First-principles data

When the platinum iridium sulfide PtIr5S8 (F-43m) is calculated with DFT-r2SCAN, the lightness in the CIE L*a*b* color space is 69, the a* (CIELAB colour) is -2, the CIELAB b* is -2 and the C* value in CIELAB color space is 3.
We ran r2SCAN+rVV10 on C16H16N2O2S2 (C2/c) and found that its calculated energy gap is 3.9 eV.
When BaPb3O4 (P-62c) is calculated with DFT-r2SCAN, the in-plane electron effective mass m*ab is 0.30 m_e and the c-axis electron effective mass is 0.74 m_e.
When the Y-Mg-Ag compound Y4Mg5Ag (C2/m) is calculated with DFT-r2SCAN, the T_vis of a 10 nm film is 31 %, the spectral width of the indefinite-permittivity range is 0.00 eV and the average interband dielectric loss factor ε″ over the 800–2500 nm band is 33.
We ran DFT-r2SCAN on the Ba-Ga compound Ba4Ga5 (P63/mmc) (remark: metallic, and in good metals electrons carry most of the heat) and found that its ratio of bulk modulus to shear modulus is 1.30, its vl is 3.36 km s⁻¹, its shear-wave speed cs is 2.07 km s⁻¹, its average acoustic velocity is 2.28 km s⁻¹, its Debye temperature is 218 K and its amorphous limit of the lattice thermal conductivity is 0.43 W/m-K.
We ran r2SCAN shifted to the HSE06 gap on the lanthanum protactinium vanadium oxide LaPaV2O8 (I-4) and found that its calculated excess of the optical onset over the energy gap is 0.05 eV, its optical absorption edge at 10 μm⁻¹ (direct transitions only) is 1.60 eV, its direct absorption coefficient at 589 nm is 16 per μm and its theoretical maximum power conversion efficiency of a 0.5 μm thick solar cell from direct absorption is 28.6 %.
We ran r2SCAN+rVV10 on SnSb4Se7 (P21/m) and found that its formation energy relative to the convex hull is 8 meV/atom, its cohesive energy (E_coh) is 3.11 eV atom⁻¹, its mass density is 5.75 g cm⁻³ and its E_form (SOC) is -0.304 eV atom⁻¹.
We ran r2SCAN+rVV10 on the rubidium potassium technetium bromide RbKTcBr6 (P-31c) and found that its cell volume per atom is 36 A^3/atom.